DFT results

* La$_{3}$Ge$_{7}$ [Cmmm]: PBE+D3(BJ) computed band-gap energy 0.00 eV
* Ba$_{3}$ZrHf$_{2}$O$_{9}$ [P4/mmm]: WC computed band-gap energy 3.22 eV
* In₄TeSeS₂ [P3m1]: PBE+D3(BJ) (remark: doubtful: the gap is so narrow that the bands may be crossed or inverted) computed band-gap energy 0.06 eV
* In$_{6}$WO$_{12}$ [R$\bar{3}$], uniaxially strained by +1% along [1$\bar{1}$00], zero transverse strain: PW91 computed band-gap energy 1.86 eV